Within r2SCAN, AuCu₃In (space group Pnma) is found to have a ρ of 11.27 g cm⁻³, an energy above the convex hull of competing phases of 84 meV/atom, a cohesive energy per atom of 3.53 eV atom⁻¹ and a DOS at E_F of 0.26 per eV per atom.

Within HSE06, MoN₄Sc₃ (space group C2/m) is found to have a calculated minimum direct energy gap of 0.84 eV.